## Hf₂SiGeO₈ [I4̄m2, No. 119]
HISS results
calculated band gap: 8.17 eV

## Ag₂SiS₃ [Cc, No. 9]
HISS results
remark: without LO-TO splitting
ω_max(Γ): 602 cm⁻¹

## potassium sodium copper arsenide (KNa₃Cu₂As₂) [Pm, No. 6]
PBEsol results
K0: 30 GPa

## chalcopyrite CuBSe₂, under uniaxial strain of +1.5% in the [110] direction
r²SCAN results
lowest Γ-point phonon frequency excluding acoustic modes (imaginary reported as negative): 75.50 cm⁻¹
⟨ε∞⟩: 8.815
long-wavelength index of refraction (isotropic average): 2.969

## intermetallic Pt₂AgAu₅ [I4/mmm, No. 139], under uniaxial strain of -1% in the [110] direction
EAM (force field) results
lowest Γ-point phonon frequency excluding acoustic modes (imaginary reported as negative): 47.81 cm⁻¹

## intermetallic CaLaCd₂ [Fm3̄m, No. 225], same cell size and shape as CaLaRh₂
mBEEF results
average DOS within approximately ±0.2 eV of the Fermi level: 0.511 states/eV per atom
Fermi velocity averaged over the Fermi surface: 6.005 10⁵ m/s

## calcium tin sulfide (CaSn₂S₃) [I4/mmm, No. 139]
HSE06 results
a-axis lattice constant: 4.088 Å
unit-cell parameter c: 17.42 Å
density: 4.262 g/cm^3
average nearest-neighbour interatomic distance: 2.847 Å

## MgZnSe2 [R-3m], -1.2% biaxial strain in the (10-10) plane
HSE06 results
calculated band gap: 1.16 eV

## intermetallic TiNi₃In₂ [P4/mmm, No. 123]
PBEsol results
K0: 146 GPa

## CaSi3Ge [Fmm2]
vdW-DF-cx results
remark: doubtful: it includes the strain energy of another functional's geometry
E_f: -0.10 eV per atom

## magnesium zinc selenide (Mg₂Zn₃Se₅) [I4/mmm, No. 139]
MACE-MPA-0 (machine-learned potential) results
remark: without LO-TO splitting
ω_max(Γ): 226 cm⁻¹

## B2 InRh, (001) biaxial strain, ε = -1%
SevenNet-0 (machine-learned potential) results
strain energy Es: 1.120 meV per atom
avg. in-plane stress (+ = tension): -1.028 GPa

## LiCdAlS3 [Cm]
r²SCAN+SOC results
E_f: -1.25 eV per atom

## Co2AuCu [P4/mmm]
PBEsol results
remark: without LO-TO splitting
ω_max(Γ): 244 cm⁻¹

## Ni4Mg2In5Sn [P-42m]
PBEsol results
volume: 19.0 Å³/atom

## strontium tin telluride (Sr₄SnTe₅) [I4/mmm, No. 139]
evGW0@PBEsol results
calculated band gap: 1.28 eV

## Hg₄MgSSeTe₃ [Cm, No. 8]
PET-MAD-S 1.6+D3(BJ) (machine-learned potential) results
remark: without LO-TO splitting
ω_max(Γ): 314 cm⁻¹

## In₂AgLiSe₂S₂ [C2, No. 5]
HSE06 results
calculated band gap: 2.06 eV

## AgHg2InSe2S2 [Cm]
r²SCAN results
volume: 27.0 Å³/atom

## PbMg2CdTeSSe2 [P1]
r²SCAN+rVV10 results
electron band mass: 0.32 mₑ

## lanthanum rhodium platinum boride (LaRh₂PtB) [P4/mmm, No. 123]
PBEsol results
lowest Γ-point phonon frequency excluding acoustic modes (imaginary reported as negative): 66.45 cm⁻¹
phonon-limited basal-plane resistivity at 300 K: 15.34 micro-ohm cm
c-axis electron-phonon resistivity at 300 K: 25.27 micro-ohm cm
electron-phonon coupling constant λ: 0.135
mean free path of electrons at 300 K: 46.01 nm

## strontium magnesium phosphide (SrMg₅P₄) [P3̄m1, No. 164]
HSE06 results
calculated direct gap Eg,dir: 2.660 eV

## ruthenium aluminide (RuAl) [I4₁/amd, No. 141], same cell size and shape as RuPt
PBEsol results
average DOS within approximately ±0.2 eV of the Fermi level: 1.132 states/eV per atom
Fermi velocity averaged over the Fermi surface: 2.876 10⁵ m/s
Drude plasma energy ħω_p averaged over directions: 4.343 eV
in-plane Drude plasma frequency: 4.425 eV
ħω_p,c: 4.175 eV
directionally averaged resistivity–mean free path product: 8.743 10⁻¹⁶ Ω m²

## intermetallic Nb₄W [R3̄m, No. 166]
LDA results
average DOS within approximately ±0.2 eV of the Fermi level: 1.085 states/eV per atom